Simulation summary

Q: What does GGA-PBEsol give for a two-dimensional structure of Hf3S4Se2?
A: The hole mass (harmonic mean over directions) is 0.210 m_e.